First-principles data

SCAN+rVV10 gives cesium tetrafluoroarsenate(III) (CsAsF₄) in C2, #5 (remark: doubtful) a hole mass (harmonic mean over directions) of 5.659 m_e.

PET-MAD-S 1.6 (machine-learned potential) gives Al₃MoC₄ (aluminum molybdenum carbide) in R-3m, #166 (in the unit cell of Ti₃MoC₄) an elastic constant C44 of 44.86 GPa, a Poisson's ratio (Hill average) of 0.379, a longitudinal speed of sound in a polycrystal of 7.023 km/s, a transverse speed of sound in a polycrystal of 3.096 km/s and an elastic Debye temperature of 479.3 K.